Simulation summary

rock-salt LiI (110)/monoclinic As2Te3 (201); r2SCAN+rVV10; work of separation 0.196 J/m²; shortest distance across 3.37 Å; interface dipole -0.0151 eV
Im-3m Mo(100) on Pnma IrGe(101); r2SCAN+rVV10; work of separation 4.33 J/m²; shortest distance across 2.49 Å; contact potential -0.893 eV
rock-salt LiF (100)/rhombohedral CaCN2 (11-20), lattice match 2; r2SCAN+rVV10; work of separation 0.574 J/m²; shortest distance across 2.40 Å; interface dipole -0.504 eV
I-43d Y2C3(110) on F-43m GaAs(110); r2SCAN+rVV10 (remark: this method failed a lab check: work of separation); work of separation 1.89 J/m²
tetragonal ZrSiS (001)/orthorhombic AlGaN2 (010) [wurtzite (10-10)]; r2SCAN+rVV10 (remark: this method failed a lab check: work of separation); work of separation 0.729 J/m²
rhombohedral NaYS2 (10-14)/kesterite Cu2ZnSnS4 (001); r2SCAN+rVV10; work of separation 0.908 J/m²; shortest distance across 2.30 Å; interface dipole -0.932 eV
R-3m Bi(0001) on P2/c LuTaO4(010); r2SCAN+rVV10 (remark: this method failed a lab check: work of separation); work of separation 0.336 J/m²
cubic RbCaF3 (100)/PbFCl-type LaSF (001); r2SCAN+rVV10; work of separation 0.623 J/m²; shortest distance across 2.39 Å; interface dipole -3.27 eV